Compound	System	Functional	Remark	C_Q(¹⁷O) [MHz]
amorphous InGaZnO₄ with a low mass density of 5.24 g cm⁻³	O atom (bonded to 2 In and 1 Ga; to 3 In and 1 Ga without the defect; 2.87 Å from the defect) at an O vacancy holding one H (charge -1; as H on metal; the missing O was bonded to 2 In and 1 Ga; nearest metals In at 1.6 Å, In at 2.0 Å, In at 2.9 Å, In at 3.5 Å and Ga at 3.5 Å)	HSE06 on r²SCAN geometries	such values missed their lab check; a learned potential made the glass; metals trap two of the electrons, and in HSE06 such forms are almost never as stable as charge +1	4.69